Li17In21O40 (Cm) was studied in hybrid DFT (HSE06), where its bandgap calculated with spin–orbit coupling (SOC) equals 3.15 eV.

Within hybrid DFT (HSE06), KZn8GaAl10S24 (P1) is found to have a bandgap calculated with spin–orbit coupling (SOC) of 4.10 eV and a formation energy ΔE_cp relative to the most competing phases of 30 meV/atom.

Within HSE06+D3, B17AsN18 (P3m1) is found to have a bandgap calculated with spin–orbit coupling (SOC) of 4.59 eV, a D_calc of 2.29 g/cc and a formation energy ΔE_cp relative to the most competing phases of 91 meV/atom.

Na3AuAl4Si8O24 (P2) was studied in hybrid DFT (HSE06), where its bandgap calculated with spin–orbit coupling (SOC) equals 4.07 eV.

Within r²SCANh, Sr12PdSn5O24 (P-1) is found to have a bandgap calculated with spin–orbit coupling (SOC) of 3.24 eV, a D_calc of 5.80 g/cc and a formation energy ΔE_cp relative to the most competing phases of 7 meV/atom.

Within r²SCANh, Ag8PbMg16ZnGa6S32 (P-42m) is found to have a bandgap calculated with spin–orbit coupling (SOC) of 1.66 eV, a D_calc of 3.45 g/cc and a formation energy ΔE_cp relative to the most competing phases of 33 meV/atom.

Within r²SCANh, CuZn6Be6GeS14 (R3) is found to have a bandgap calculated with spin–orbit coupling (SOC) of 1.61 eV, a D_calc of 3.51 g/cc and a formation energy ΔE_cp relative to the most competing phases of 97 meV/atom.

Lu4Ta12O35S (Cm) was studied in r²SCANh, where its bandgap calculated with spin–orbit coupling (SOC) equals 2.93 eV, its D_calc equals 9.04 g/cc and its formation energy ΔE_cp relative to the most competing phases equals 29 meV/atom.

Within hybrid DFT (HSE06), Ba24Ir(BO3)8P7 (P-3m1) is found to have a bandgap calculated with spin–orbit coupling (SOC) of 1.85 eV.

Be2Zn3Al5As5Te5 (P-4) was studied in hybrid DFT (HSE06), where its bandgap calculated with spin–orbit coupling (SOC) equals 2.21 eV.

Within hybrid DFT (HSE06), Ba6SbO4(AsO4)3 (R3m) is found to have a bandgap calculated with spin–orbit coupling (SOC) of 5.42 eV.

Within hybrid DFT (HSE06), BeCrV5B7As2O32 (P2) is found to have a bandgap calculated with spin–orbit coupling (SOC) of 3.44 eV.

Within hybrid DFT (HSE06), TlBa6Lu2Ta3O18 (P-3) is found to have a bandgap calculated with spin–orbit coupling (SOC) of 4.80 eV.

Cu16Mg8GeSi8Se23S8 (Cm) was studied in r²SCANh, where its bandgap calculated with spin–orbit coupling (SOC) equals 1.14 eV, its D_calc equals 4.39 g/cc and its formation energy ΔE_cp relative to the most competing phases equals 42 meV/atom.

Within HSEsol, K7Ba8InNb8S32 (P1) is found to have a bandgap calculated with spin–orbit coupling (SOC) of 2.93 eV, a D_calc of 3.39 g/cc and a formation energy ΔE_cp relative to the most competing phases of 31 meV/atom.

K12Ti12PoS29 (P1) was studied in r²SCANh, where its bandgap calculated with spin–orbit coupling (SOC) equals 1.47 eV, its D_calc equals 2.72 g/cc and its formation energy ΔE_cp relative to the most competing phases equals 53 meV/atom.

Within hybrid DFT (HSE06), In8Al8SbAs15 (P2221) is found to have a bandgap calculated with spin–orbit coupling (SOC) of 1.19 eV.

Within hybrid DFT (HSE06), KSi18C18H12Br (P312) is found to have a bandgap calculated with spin–orbit coupling (SOC) of 4.11 eV.

Within hybrid DFT (HSE06), Ag4Zn4Sn3O12 (R3m) is found to have a bandgap calculated with spin–orbit coupling (SOC) of 1.76 eV, a D_calc of 6.48 g/cc and a formation energy ΔE_cp relative to the most competing phases of 54 meV/atom.

TiW7Si13N28 (R3) was studied in hybrid DFT (HSE06), where its bandgap calculated with spin–orbit coupling (SOC) equals 2.33 eV.

Within r²SCANh, In15GeIrSi7O40 (P1) is found to have a bandgap calculated with spin–orbit coupling (SOC) of 1.60 eV, a D_calc of 5.18 g/cc and a formation energy ΔE_cp relative to the most competing phases of 79 meV/atom.

Within r²SCANh, La8Ga16O35Se (C2/m) is found to have a bandgap calculated with spin–orbit coupling (SOC) of 3.63 eV and a formation energy ΔE_cp relative to the most competing phases of 110 meV/atom.

Within hybrid DFT (HSE06), Mg3Be4CdH16 (P-4) is found to have a bandgap calculated with spin–orbit coupling (SOC) of 5.03 eV.

Within HSEsol, K8Ba8Nb8TeS31 (Pm) is found to have a bandgap calculated with spin–orbit coupling (SOC) of 2.84 eV, a D_calc of 3.43 g/cc and a formation energy ΔE_cp relative to the most competing phases of 12 meV/atom.

In16Ga15Si2P31 (Pm) was studied in r²SCANh, where its bandgap calculated with spin–orbit coupling (SOC) equals 0.66 eV, its D_calc equals 4.44 g/cc and its formation energy ΔE_cp relative to the most competing phases equals 53 meV/atom.

Within hybrid DFT (HSE06), Sr4ScIrSb2O12 (R-3) is found to have a bandgap calculated with spin–orbit coupling (SOC) of 2.46 eV.

Within hybrid DFT (HSE06), Na5Mg10In4GaTe20 (I-4) is found to have a bandgap calculated with spin–orbit coupling (SOC) of 2.43 eV.

In14AlSb3As12 (I-4) was studied in hybrid DFT (HSE06), where its bandgap calculated with spin–orbit coupling (SOC) equals 0.30 eV, its D_calc equals 5.49 g/cc and its formation energy ΔE_cp relative to the most competing phases equals 15 meV/atom.

Within r²SCANh, TlAg16Ga7B8O32 (I-4) is found to have a bandgap calculated with spin–orbit coupling (SOC) of 1.22 eV, a D_calc of 6.89 g/cc and a formation energy ΔE_cp relative to the most competing phases of 80 meV/atom.

AgZn6AlTe2S6 (Pmn21) was studied in hybrid DFT (HSE06), where its bandgap calculated with spin–orbit coupling (SOC) equals 2.69 eV.

Mg3Zn12SnSe16 (I-43m) was studied in r²SCANh, where its bandgap calculated with spin–orbit coupling (SOC) equals 1.26 eV, its D_calc equals 4.81 g/cc and its formation energy ΔE_cp relative to the most competing phases equals 60 meV/atom.

TlMg5Cd3Se9 (P1) was studied in HSEsol, where its bandgap calculated with spin–orbit coupling (SOC) equals 0.84 eV, its D_calc equals 4.64 g/cc and its formation energy ΔE_cp relative to the most competing phases equals 56 meV/atom.